First-principles data

Formula & Space group & Theory & G-modulus [GPa] & Young's modulus [GPa] & ν & D_calc [g/cm3] & Modulus of hydrostatic compression [GPa] & Universal anisotropy index A^U \\
\hline
NiP4 & P2_1/c & r²SCAN & 60.5 & 151 & 0.25 & 4.02 & 97.7 & 0.36 \\
RuSb2O6 & P4_2/mnm & r²SCAN & 86.1 & 225 & 0.30 & 6.98 & 189 & 2.5 \\
Ag2NiGaF8 & P2/m & r2SCAN+U & 14.3 & 38.7 & 0.35 & 5.12 & 40.9 & 14 \\
6H-BaRuO3 & P63/mmc & r²SCAN & 61.6 & 162 & 0.32 & 7.07 & 147 & 0.25 \\
LaN2 & C2/c & r²SCAN & 45.3 & 119 & 0.32 & 6.31 & 107 & 1.6 \\
ZnFeRhO4 & Imma & r2SCAN+U & 61.7 & 167 & 0.36 & 6.29 & 192 & 0.19 \\
ScOsB2 & Pnma & r²SCAN & 139 & 350 & 0.26 & 9.47 & 239 & 0.42 \\
C20H22N4O6S2 & P-1 & r2SCAN+rVV10 & 4.5 & 12.3 & 0.36 & 1.50 & 12.6 & 10 \\